compound; system; theory; remark; IAO partial charge on N in the ground state [e]
Si3N4 on polar-face Al0.25Ga0.75N; "N atom (bonded to 3 Si at 1.65 to 1.71 Å; 4.6 Å from the defect's centre; 3.7 Å into the amorphous Si3N4 from the interface at the N face (000-1) of Al0.25Ga0.75N) at an N vacancy (charge -1; 0.8 Å into the Al0.25Ga0.75N from the interface at the N face (000-1) of Al0.25Ga0.75N) in a stack"; hybrid DFT (HSE06); one small model of the interface; -1.16
pseudomorphic Al0.25Ga0.75N on GaN(0001); "N atom (bonded to 4 Ga at 1.91 to 1.96 Å; 3.2 Å from the defect's centre; 1.6 Å into the GaN from the interface at the Ga face (0001) of GaN) at an N vacancy with added O (charge +1; 1.6 Å into the GaN from the interface at the Ga face (0001) of GaN) in a stack"; hybrid DFT (HSE06); "one small model of the interface; the alloy is an ordered stand-in"; -0.85
Si3N4 on polar-face GaN; "N atom (bonded to 3 Ga at 1.84 to 1.85 Å; 0.0 Å from the defect's centre; 0.9 Å into the GaN from the interface at the N face (000-1) of GaN) at an N dangling bond (backed by three Ga) (charge -1; 0.9 Å into the GaN from the interface at the N face (000-1) of GaN) in a stack"; hybrid DFT (HSE06); one small model of the interface; -0.93
amorphous HfO2 on amorphous InGa3Zn2O8; "added N atom (bonded to 2 O at 1.20 to 1.26 Å and 1 Hf at 2.30 Å; 0.3 Å into the amorphous HfO2 from the interface) at an O vacancy with added N (charge +5; 0.3 Å into the amorphous HfO2 from the interface) in a stack"; hybrid DFT (HSE06); "one small model of the interface; includes a wider rearrangement of the stack; atoms move off their sites"; 0.37
SiO2 on Si3N4; "N atom (bonded to 1 H at 1.01 Å and 2 Si at 1.70 to 1.74 Å; 5.1 Å from the defect's centre; 2.9 Å into the amorphous Si3N4 from the other interface) at an N vacancy (charge -3; 5.8 Å into the amorphous Si3N4 from the interface) in a stack"; hybrid DFT (HSE06); "one small model of the interface; atoms move off their sites; a lower structure may be missing"; -1.03
Al2SiO5 on GaN(0001); "N atom (bonded to 1 Si at 1.78 Å and 3 Ga at 2.00 to 2.01 Å; bonded to the added Si; 1.5 Å into the GaN from the interface at the Ga face (0001) of GaN) at a Ga dangling bond (backed by three N) with Si in place of the Ga (charge +1; spin moment 1 μB; 1.0 Å into the GaN from the interface at the Ga face (0001) of GaN) in a stack"; hybrid DFT (HSE06); one small model of the interface; -0.89
bilayer of a-HfO2 on top of a-In2O3; "added N atom (bonded to 2 O at 1.22 to 1.24 Å and 1 Hf at 2.29 Å; 0.7 Å into the amorphous In2O3 from the interface) at an O vacancy with 2 N in place of 2 O beside it (charge +6; 0.7 Å into the amorphous In2O3 from the interface) in a stack"; hybrid DFT (HSE06); "one small model of the interface; includes a wider rearrangement of the stack; an unsure alignment; atoms move off their sites; the defect has rebonded away from its first site"; 0.37
N-incorporated SiO2 on the polar surfaces of 4H-SiC; "N atom (bonded to 1 H at 1.03 Å and 3 Si at 1.86 to 1.96 Å; bonded to the added H; 1.2 Å into the amorphous SiO2 from the interface at the Si face (0001) of 4H-SiC) at interstitial H (charge +1; 1.4 Å into the amorphous SiO2 from the interface at the Si face (0001) of 4H-SiC) in a stack"; hybrid DFT (HSE06); one small model of the interface; -0.93